{"formula": "RuAl(110) (clean surface)", "case": "O atom (bonded to H and C, and to Ru of the surface) of intact adsorbed phenol, adsorbed at an areal density of 1.00/nm²", "xc": "r²SCAN on r²SCAN+rVV10 geometries", "Bader atomic charge q(O) in the electronic ground state [e]": -1.21, "net Bader charge of the core-ionized oxygen atom, core-hole charge included [e]": -0.84, "ΔN_Bader of the adsorbate (core-hole state minus ground state, overestimates charge transfer)": 0.66}
{"formula": "the reaction Rh(Me-amd)(CO)2* → Rh(CO)2* + Me-amd* on Rh(111) precovered with 11.4 Al per nm²", "case": "1.57 nm² cell, Me-amd: N,N'-dimethylacetamidinate", "xc": "RPBE//rev-vdW-DF2", "remark": "the surface itself rearranges; the layer rearranges into a higher form than its reference, and a lower one may exist; an adsorbed state may be short-lived; it may split as it lands; the layer has a lower arrangement that the search missed; the search may have missed a lower arrangement of the layer; no saddle, as the path falls straight to the products; the top lies below the separated reactants or products", "activation energy along the proposed path, from the adsorbed reactant [eV]": -0.38}
{"formula": "short-circuited Mo(110)/Hf0.5Zr0.5O2(001)/Mo(110) capacitor with a polar Pca2_1 film", "case": "8 cation planes thick, ordered alloy, bcc Mo strained to fit the film, abrupt single-domain model, polarization counted from cubic fluorite, with Mo in place of all the outermost cations and 1 O added for each outermost cation at its top interface", "xc": "LDA on r²SCAN+rVV10 geometries", "remark": "not checked against measurements; sensitive to spin; such voltages were far off in lab checks, mostly with the wrong sign", "built-in voltage V_bi (top minus bottom electron barrier, D = 0) [V]": 0.96}
{"formula": "amorphous InZnO_x (In/Zn = 1/1)", "case": "O atom (bonded to 3 In and 1 Zn at 1.99 to 2.24 Å), undefected host, quenched structure no. 5", "xc": "LAK on r²SCAN geometries", "remark": "such values missed their lab check; a learned potential made the glass", "electric quadrupole coupling constant C_Q of the O-17 nucleus [MHz]": 3.63}
{"formula": "zinc-blende ZnS", "sg": "#216", "case": "substitutional Ni on the Zn site (Ni_Zn)", "xc": "DD-RSH-CAM", "remark": "this method missed its lab check on levels", "PL band width W(300 K) for hole capture by the -1 state [eV]": 0.29}
{"formula": "the aqueous cleavage of the Ge-Si bond of GeH2-Si on an edge of a ten-atom cage cut from silicon and capped with H, as on a (100) face, with Si elsewhere (a cluster model of SiGe) by HF2⁻", "case": "3 further explicit waters, etchant at 1 mol/L, direct path with no adduct", "xc": "PBE0-D3(BJ)/SMD//B3LYP-D4", "remark": "this method missed its lab check", "free energy of the pre-reaction complex with respect to the isolated reactants at 25 °C [kJ mol⁻¹]": 27.0, "free-energy barrier from the separated reactants for Ge–F bond formation and Ge–Si bond cleavage with hydrogen transfer at 25 °C [kJ mol⁻¹]": 165.7, "Gibbs free energy of the product complex relative to the separated reactants at 25 °C [kJ mol⁻¹]": 60.8}
{"formula": "β-Si3N4(0001) with 6.0 OH and 6.0 NH per nm²", "case": "Ta atom (bonded to 5 Cl, and to O of the surface) of intact adsorbed TaCl5, coverage 0.67 per nm²", "xc": "r²SCAN on r²SCAN+rVV10 geometries", "remark": "the surface is metastable, as it has a lower form; a bond of the surface opens; less sure, as electrons probably drifted into a level that the hole pulls down", "net Bader charge of the core-ionized tantalum atom, core-hole charge included [e]": 2.35, "ΔN_Bader of the adsorbate (core-hole state minus ground state, overestimates charge transfer)": 0.30}
{"formula": "α-cristobalite SiO2(101) slab with single (Q3) silanols at a coverage of 4.9 nm⁻²", "case": "C atom (in C6H18SbSi2Sn; bonded to 3 H and Si; one of 6 alike) of the adsorbed product of the step O-SnCl* + Sb(SiMe3)3 → O-Sn(Sb(SiMe3)2)* + SiMe3Cl (earlier: SnCl2 binds at O-H and loses Cl as HCl), adsorbed at an areal density of 0.61/nm²", "xc": "HSE06 ΔSCF on r²SCAN+rVV10 geometries", "remark": "its lab check passed, but had no case like this; the product may have lower forms; less sure, as electrons probably drifted into a level that the hole pulls down", "C 1s BE (vs. E_vac of the adsorbate-free surface, one-point calibration to experiment) [eV]": 289.37}
{"formula": "sapphire (Al2O3)", "case": "La–vacancy complex (La_Al–V_O), net spin moment: 1 μB for charge -1, 0 μB for charge -2", "xc": "DFT-HSE06", "remark": "the spin is unsure", "(-1/-2) level relative to the valence band maximum [eV]": 7.91, "(-1/-2) level's depth below the conduction band minimum [eV]": 0.20}
{"formula": "o-HfO2", "sg": "#29", "case": "Si–O complex (Si_Hf–O_i), net charge +2, oxygen site of coordination number 3, defect symmetry C1", "xc": "RPBE at r²SCAN's lattice", "mean separation of the defect's silicon atom from 3 neighbouring oxygen atoms [Å]": 1.685, "d(O–O), 2nd shortest at the defect [Å]": 1.510, "length of the defect's shortest O-O bond [Å]": 1.473}
{"formula": "bare (-111) surface of monoclinic ZrO2", "case": "C atom (bonded to O and Co) of intact adsorbed CoCp(CO)2, adsorbed at an areal density of 0.75/nm²", "xc": "HSE06 ΔSCF on r²SCAN+rVV10 geometries", "remark": "its lab check passed, but had no case like this; less sure, as electrons probably drifted into a level that the hole pulls down", "C 1s BE (vs. E_vac of the adsorbate-free surface, one-point calibration to experiment) [eV]": 291.76}
{"formula": "subsurface interstitial Cl under the Al-terminated Al3Ti(110) surface", "case": "1.4 Cl atoms/nm², most stable site 2.15 to 5 Å deep", "xc": "BEEF-vdW on rescaled rev-vdW-DF2 geometries", "remark": "the same calculation in rev-vdW-DF2 missed its lab check on pure metals; metastable, as a structure with a displaced host atom lies over 1 eV lower", "chlorine incorporation energy for μ_Cl = E(HCl) − ½ E(H2) (gas-phase references, negative if exothermic) [eV]": 4.58, "energy with respect to surface-adsorbed Cl [eV]": 5.89}
{"formula": "diffusion of the interstitial B in bulk Al3Sc", "xc": "DFT-r2SCAN", "remark": "this method missed its lab check", "migration energy barrier [eV]": 1.74}
{"formula": "outward diffusion of F at the stepped Ir(211) surface", "case": "the most weakly bound atom of an adsorbed layer of 5.5 F atoms/nm² (4 per cell), with the others left on the surface, from its most stable site up to 2.15 Å deep to that on the surface", "xc": "BEEF-vdW + harmonic transition-state theory on rescaled rev-vdW-DF2 geometries and vibrations", "remark": "not checked against measurements; a host atom moved far off its site; metastable, as a structure with a displaced host atom lies lower; the saddle leads to a state with a displaced host atom", "log₁₀(k/s⁻¹) at 200 °C": 12.1, "log₁₀(k/s⁻¹) at 300 °C": 12.3, "log₁₀(k/s⁻¹) at 400 °C": 12.3}
{"formula": "amorphous InGaO_x (In/Ga = 3/1)", "case": "O atom (bonded to 3 In and 1 Ga; 2.92 Å from the defect) at an O vacancy (charge 0; the missing O was bonded to 3 In and 1 Ga; nearest metals Ga at 1.6 Å, In at 2.0 Å, In at 2.3 Å, In at 2.7 Å and Ga at 3.4 Å)", "xc": "DFT-r2SCAN", "remark": "not checked against measurements; a learned potential made the glass; it may ionize in a larger cell; with the core hole its sign may differ", "initial-state O 1s core-level binding energy shift relative to the O average in the defect-free film [eV]": 0.15, "O 1s binding energy shift in the initial-state approximation, relative to the same atom without the defect [eV]": 0.10}
{"formula": "reaction MoO2(acac)2* → MoO(acac)2* + O* on Mo(321) precovered with 7.8 O per nm²", "case": "1.67 nm² cell, acac: acetylacetonate", "xc": "harmonic transition-state theory on RPBE//rev-vdW-DF2", "remark": "the barrier may be far too high, as the top wasn't joined to the reactant; no saddle, as the path falls straight to the products; may be too fast, as any rise to the separated fragments isn't counted", "log10 of the rate constant of the forward reaction in s⁻¹ at 200 °C": -2.8, "log10 of the rate constant of the forward reaction in s⁻¹ at 300 °C": -0.5, "log10 of the rate constant of the forward reaction in s⁻¹ at 400 °C": 1.2, "base-10 logarithm of the reaction probability per incident gas molecule at 300 °C, if not blocked by the layer": -14.2}
{"formula": "reaction Al(N(CH3)2)(hfac)* → Al(hfac)* + N(CH3)2* on Al/Cu-terminated η2-CuAl(001) (axes b < c < a)", "case": "hfac: hexafluoroacetylacetonate", "xc": "rev-vdW-DF2", "remark": "the saddle has no imaginary mode on a rigid slab", "length of the breaking Al-N bond in the transition state [Å]": 3.41, "q_Bader(ads) at the TS [e]": -2.19, "ΔE_ZPE‡ for the forward reaction [eV]": -0.08}
{"formula": "amorphous ZrO2 on amorphous Al2O3", "case": "O atom (bonded to 3 Al at 1.80 to 1.85 Å; 4.0 Å from the defect's centre; 2.8 Å into the amorphous Al2O3 from the interface) at an O vacancy (charge +2; 0.5 Å into the amorphous Al2O3 from the interface) in a stack", "xc": "PBEsol ΔSCF on HSE06 geometries", "remark": "atoms' shifts narrowly missed their lab check; one small model of the interface; includes a wider rearrangement of the stack; not converged with the cell's size", "O 1s CLS vs. the same atom with the defect absent [eV]": 0.60, "initial-state part of the defect-induced O 1s BE shift (same atom, with vs. without the defect) [eV]": 0.85}
{"formula": "bare GaN(10-10) surface with no adsorbates", "case": "band of the antisymmetric Si-C stretch of CH3 bonded to Si (mixed with the rock of CH3 bonded to Si; the lower in wavenumber of 2 such; one mode per cell) at the reacting site after the step SiMe3(NMe2) → SiMe3* + NMe2*, slab model with a cell area of 1.0 nm²", "xc": "DFT-PBEsol", "remark": "the product may have lower forms", "ω_harm [1/cm]": 621}
{"formula": "bare C54-TiSi2(001)", "case": "S atom (bonded to 2 O, and to Si of the surface) of intact adsorbed SO2, coverage 0.64 per nm²", "xc": "RPBE ΔSCF on r²SCAN+rVV10 geometries", "remark": "not checked against measurements; the thin slab distorts; the surface is metastable, as it has a lower form; at best metastable, as a reacted form is lower", "E_B(S 2p3/2) + Φ(adsorbate-free surface) − E_B(S 2p3/2 of S bonded to 2 O in gas-phase SO2) [eV]": -5.73}
{"formula": "h-La2O3(0001), bare", "case": "etch step *OH + *OH → *O + H2O(g) (H2O forming from OH and a neighbouring OH; once the site has reacted with 2 HBr), lateral cell size: 1.20 nm²", "xc": "r²SCAN+rVV10", "remark": "not checked against measurements; a higher saddle may lie on the way; includes a rearrangement after desorption; the initial surface may have a lower form", "overall energy barrier (largest increase from any state to a subsequent one, including desorption) [eV]": 1.60}
{"formula": "rhombohedral LaAlO3", "sg": "R-3c", "case": "Sr on La's site next to Sr on La's site, in its lowest form at each charge", "xc": "DFT-r2SCAN", "remark": "rough, as the host's stress is far from linear; depends on the cell's size; not checked against measurements", "lowest eigenvalue of the elastic dipole tensor in charge state 0 (positive for lattice expansion) [eV]": -5.5, "intermediate eigenvalue of the elastic dipole tensor in charge state 0 (positive for lattice expansion) [eV]": 9.6, "largest principal value of the elastic dipole tensor in charge state 0 (positive for lattice expansion) [eV]": 15.7}
{"formula": "the reaction AlHCl2* → AlCl2* + H* on Al/Cu-terminated θ-CuAl2(101)", "xc": "r²SCAN+rVV10//rev-vdW-DF2", "remark": "this method puts whole depositions too far uphill", "reaction energy for separately adsorbed reactants and products [eV]": -0.29}
{"formula": "gaseous ScCp2Br", "case": "name: bromobis(cyclopentadienyl)scandium", "xc": "binary-encounter-Bethe (BEB) theory on Hartree-Fock orbitals with an ωB97M-V threshold", "remark": "not checked against measurements", "Maxwellian EII rate coefficient at kT_e = 2 eV [m³/s]": 1.2e-15, "Maxwellian EII rate coefficient at kT_e = 3 eV [m³/s]": 8.1e-15, "Maxwellian EII rate coefficient at kT_e = 5 eV [m³/s]": 4.6e-14, "Maxwellian EII rate coefficient at kT_e = 10 eV [m³/s]": 2.1e-13}
{"formula": "reaction Co(CO)3(NO)(g) + 2 SiCl4(g) + 5 H2(g) → CoSi2(s) + 3 CO(g) + 1/2 N2(g) + 8 HCl(g) + H2O(g)", "xc": "RPBE//rev-vdW-DF2", "remark": "this method missed its lab check, putting depositions too far uphill", "electronic energy of reaction [eV]": 4.48, "Δ_rG at 200 °C, p_i = 1 bar for every gas [eV]": 1.19, "Δ_rG at 300 °C, p_i = 1 bar for every gas [eV]": 0.51, "Δ_rG at 400 °C, p_i = 1 bar for every gas [eV]": -0.17}
{"formula": "H-Si(111) surface with each top Si atom singly terminated", "case": "etch step (*Si)GeCl3 + HF(g) + H2O(g) → *SiH + GeCl3F(g) + H2O(g) (HF breaking the last Ge-Si back bond, with H2O as the proton's relay), lateral cell size: 1.15 nm²", "xc": "r²SCAN+rVV10", "remark": "its k-points omit Γ, so the gap may be too wide", "E_LUMO of the reacted slab (E_vac = 0, any gas product removed) [eV]": -3.62}
{"formula": "protonolysis reaction PtClF(CO)2(g) + HF(g) → PtF2(CO)2(g) + HCl(g)", "xc": "ωB97M-V//ωB97X-D3(BJ)", "Eckart tunneling correction factor for the highest transition state at 100 °C": 1.1, "Eckart tunneling correction factor for the highest transition state at 200 °C": 1, "Eckart tunneling correction factor for the highest transition state at 300 °C": 1, "Eckart tunneling correction factor for the highest transition state at 400 °C": 1}
{"formula": "amorphous oxide with a metal composition of In:Ga:Zn = 10:1:1", "case": "O atom (bonded to 3 In; 3.50 Å from the defect) at interstitial H (charge +1; as a hydroxyl; nearest metals Ga at 2.4 Å, In at 2.6 Å, In at 2.8 Å, In at 2.9 Å and Zn at 3.2 Å)", "xc": "HSE06 on r²SCAN geometries", "remark": "such values missed their lab check; a learned potential made the glass; includes a lasting rearrangement of the glass", "electric quadrupole coupling constant C_Q of the O-17 nucleus [MHz]": 4.85}
{"formula": "hexagonal GeO2", "case": "substitutional Au on the Ge site (Au_Ge)", "xc": "DFT-r2SCAN", "nearest-neighbour Au–O distance, charge state -1 [Å]": 1.99, "distance of the Au atom from the lattice site, charge -1 [Å]": 0.12, "nearest-neighbour Au–O distance, charge state -3 [Å]": 2.02, "distance of the Au atom from the lattice site, charge -3 [Å]": 1.15}
{"formula": "monoclinic Ga2O3", "case": "substitutional Na on the Ga site (Na_Ga), charge-neutral, on the Ga(oct) sublattice", "xc": "DFT-HSE06", "remark": "rough, as an atom is too loosely held to be harmonic", "on-site spring constant k_min of sodium in the most compliant direction [eV/Å²]": 5.2, "intermediate principal value of the onsite force-constant tensor Φ_ii of the sodium atom [eV/Å²]": 9.3, "largest eigenvalue of the on-site force-constant matrix of Na [eV/Å²]": 12.1}
{"formula": "interstitial H near the Al2O3/Ge(001) interface", "case": "interface 2, lower Ge (001) face/Al2O3, 6.8 Å on the Ge side, 2 Ge coordination for charge +1, 1 Ge coordination for charge -1", "xc": "TASK", "remark": "one site in one model; shallow levels aren't counted", "stable charge state at the Ge VBM [e]": 1, "q at E_F = E_CBM of Ge [e]": -1}
{"formula": "SiO2/Si(111)", "case": "Si atom (bonded to 4 Si at 2.36 to 2.42 Å; 2.4 Å from the defect's centre; 1.5 Å into the Si from the interface) at a Si vacancy (charge -1; spin moment 1 μB; 0.9 Å into the Si from the interface) in a stack", "xc": "r²SCAN ΔSCF on HSE06 geometries", "remark": "atoms' shifts narrowly missed their lab check; one small model of the interface; the mean of any spin-split line; the carrier is trapped on other atoms nearby; the frozen core made Si's shifts 12% too large in test molecules", "Si 2p BE shift (zero at the mean line inside defect-free Si) [eV]": -0.51}